Computed values

r2SCAN+rVV10 with HSE06 band edges predicts that Vac_S in In2Se2S [#12] (remark: further charges may be stable; The perfect crystal gains by a distortion that a defect or a carrier set off in another calculation, so it is probably unstable at 0 K, and these numbers are for the undistorted form) has a transition level ε(2+/0) measured from the VBM of 0.96 eV and a transition level ε(2+/0) measured down from the CBM of 1.03 eV. r2SCAN meta-GGA predicts that the (001) surface of ruarsite (RuAsS) [P21/c] (ending in As over S) has an outward relaxation of surface As atoms relative to the slab center of -0.24 Å. r2SCAN meta-GGA predicts that ZnGaON(010) surface [#29] (ZnO termination above GaN, from the bulk band edges) has a conduction band minimum below the vacuum level of 4.01 eV. r2SCAN+rVV10 gives a (01-12)-oriented surface of thallium yttrium telluride TlYTe2 [#166] (Te termination above TlY) a surface energy per unit area of 0.61 J/m^2. DD-RSH-CAM gives O vacancy in BaZnP2O7 [P-1] (site 2i at 0.07 0.89 0.3) a transition level ε(2+/0) measured from the VBM of 4.99 eV, a transition level ε(2+/0) measured down from the CBM of 3.98 eV, a transition level ε(0/-) measured from the VBM of 8.09 eV, a transition level ε(0/-) measured down from the CBM of 0.88 eV, a transition level ε(-/2-) measured from the VBM of 8.16 eV and a transition level ε(-/2-) measured down from the CBM of 0.81 eV. r2SCAN with HSE06 band edges gives Hf_i in hafnium zirconium oxide HfZr3O8 [#121] (remark: further charges may be stable) a transition level ε(4+/3+) measured from the VBM of 3.86 eV, a transition level ε(4+/3+) measured down from the CBM of 1.96 eV, a transition level ε(3+/2+) measured from the VBM of 3.95 eV, a transition level ε(3+/2+) measured down from the CBM of 1.88 eV, a transition level ε(2+/+) measured from the VBM of 4.30 eV and a transition level ε(2+/+) measured down from the CBM of 1.53 eV. r2SCAN meta-GGA predicts that a (010)-oriented surface of chromium nickel arsenide CrNiAs2 [#58] (2 As termination above Ni and, on the other side, 2 As termination above Cr2Ni2, 2 As, 2 As and Cr2Ni) has an avg. surface energy γs of 0.89 J/m^2 and a mean direction-averaged surface stress (tensile positive) of 0.2 N/m. HSE06 hybrid DFT gives the (010) surface of FeSn(PO4)2 [P21/m] (ending in 2 O over FeSnP2O4, from the bulk band edges) a conduction band minimum below the vacuum level of 4.63 eV. r2SCAN+rVV10 with HSE06 band edges gives F on Te's site in Hg2BeTe3 [Cmc21] (site 8b at 0.15 0.19 0.39, in the growth that favours it most) a formation energy with the Fermi level at midgap of 1.80 eV. r2SCAN with HSE06 band edges gives O_Br in BiCdS2Br [#12] (in the growth limit that most favours this defect) a formation energy at the VBM for charge state +2 of 0.56 eV, a formation energy at the VBM for charge state +1 of 1.02 eV and a formation energy at the VBM for charge state -1 of 2.91 eV. r2SCAN meta-GGA predicts that a (111)-oriented surface of calcium copper oxide CaCu2O4 [#53] (O termination above Cu) has an occupied surface-state energy relative to the VBM of 0.60 eV, an unoccupied surface-state position below the conduction band edge of 0.19 eV and a mean in-plane tensile surface stress of 0.4 N/m. r2SCAN with HSE06 band edges gives Pr_Y in KBaYSi2O7 [#14] an emission FWHM at 300 K for electron capture in charge state +1 of 0.77 eV. r2SCAN meta-GGA predicts that w-BN(10-10) surface (BN termination above BN, from the bulk band edges) has an IP of 6.55 eV. r2SCAN with HSE06 band edges predicts that Mo vacancy in Mg3MoN4 [Pmn21] (remark: further charges may be stable) has an emission FWHM at 300 K for electron capture in charge state +2 of 0.51 eV. HSE06 hybrid DFT predicts that the (Ga_Al–H_i) defect complex in sapphire (Al2O3) (remark: Ga_Al–H_i(-3) has rearranged away from the named sites; some electrons of Ga_Al–H_i(-3) may be the host's own) has a net magnetic moment of the defect with charge -3 of 0 μB. HSE06 hybrid DFT predicts that the (Al_Zn–Vac_O) defect complex in indium gallium zinc oxide InGaZnO4 [#10] (chemically ordered alloy) has a transition level ε(3+/+) measured from the VBM of 2.31 eV and a transition level ε(3+/+) measured down from the CBM of 0.67 eV. r2SCAN meta-GGA predicts that a (10-2)-oriented surface of hafnium titanium oxide HfTi3O8 [#2] (HfTiO6 termination above 2 Ti, from the bulk band edges) has an IP of 6.91 eV. r2SCAN meta-GGA gives wurtz-kesterite Ag2FeSiS4(010) surface (S termination above AgFeS) a surface energy per unit area of 0.32 J/m^2. r2SCAN meta-GGA predicts that the (Cl_C–H_i) defect complex in 4H-SiC has a transition level ε(2+/+) measured from the VBM of 1.78 eV, a transition level ε(+/0) measured from the VBM of 2.15 eV and a transition level ε(0/-) measured from the VBM of 2.52 eV. r2SCAN+rVV10 gives the (10-11) surface of NaDySe2 [R-3m] (ending in half a plane of Na over Se, from the bulk band edges) (remark: 4f levels left out) a conduction band minimum below the vacuum level of 3.05 eV. r2SCAN meta-GGA gives the (20-1) surface of Ba4YPt3O12 [C2/m] (ending in Y over Ba and, on the other side, ending in Ba over 3 O) an avg. surface energy γs of 1.11 J/m^2 and a mean direction-averaged surface stress (tensile positive) of 0.7 N/m. r2SCAN meta-GGA gives a dilute Ag dopant in L10 CoPt [#123] (remark: it replaces Co) an enthalpy of solution at saturation of 0.73 eV and a volume change of 7.4 Å³ per solute atom. r2SCAN with HSE06 band edges gives Cr_As in BaAs2O6 [#15] (4e site (0, 0.69, 0.25)) a ZPL position for hole capture by a center of charge -1 of 3.24 eV, a lattice relaxation energy for hole capture by the -1 charge state of 1.84 eV, an avg. phonon energy (h⁺ capture at q = -1) of 45 meV, a classical activation barrier to radiationless hole capture at a centre of charge -1 of 0.26 eV, a luminescence band maximum for radiative capture of a hole by the defect with charge -1 of 1.40 eV and an emission linewidth at 300 K for hole capture by the -1 charge state of 0.81 eV. r2SCAN+rVV10 gives TiP2O6F2(0001) surface [#164] (F termination above P) a surface energy per unit area of 0.15 J/m^2. r2SCAN+rVV10 with HSE06 band edges predicts that Nd on In's site in Ba4In2Te2Se5 [P4/mbm] (in the growth that favours it most) (remark: further charges may be stable) has a formation energy at the VBM for charge state +1 of 1.09 eV and a formation energy at the VBM for charge state 0 of 1.25 eV. r2SCAN with HSE06 band edges predicts that F_Se in copper indium aluminum selenide Cu2InAlSe4 [#121] has a number of unpaired electrons in the +1 charge state of 0.00, a number of unpaired electrons in the 0 charge state of 1 and a number of unpaired electrons in the -1 charge state of 0.00. HSE06 hybrid DFT predicts that Vac_Ca in CaB4S7 [#31] (remark: further charges may be stable) has a transition level ε(2+/-) measured from the VBM of 0.88 eV, a transition level ε(2+/-) measured down from the CBM of 2.89 eV, a transition level ε(-/2-) measured from the VBM of 0.93 eV and a transition level ε(-/2-) measured down from the CBM of 2.84 eV. r2SCAN with HSE06 band edges gives N_Al in gallium aluminum nitride GaAlN2 [#122] (in the growth limit that most favours this defect) a formation energy at the VBM for charge state +2 of 5.72 eV, a formation energy at the VBM for charge state +1 of 6.89 eV, a formation energy at the VBM for charge state 0 of 9.30 eV, a formation energy at the VBM for charge state -1 of 11.92 eV and a formation energy at the VBM for charge state -2 of 16.07 eV. r2SCAN meta-GGA gives interstitial tungsten (W_i) diffusion in zinc blende ZnSe (q = +3, unpaired electrons: 3) (remark: this method missed its lab check) a migration energy for three-dimensional diffusion of 1.39 eV. r2SCAN meta-GGA predicts that D03-ordered Fe3Al(111) surface (half a plane of Fe termination above Fe and Al) has an outward relaxation of surface Fe atoms relative to the slab center of -0.24 Å. r2SCAN+rVV10 with HSE06 band edges gives Vac_As in Li2Ba2SbAs [#187] an emission FWHM at 300 K for electron capture in charge state +2 of 0.31 eV. HSE06 hybrid DFT predicts that the (C_Si–Ge_Si) defect complex in β-Si3N4 (remark: shallow levels aren't counted) has a highest thermodynamically stable charge state of 1 e.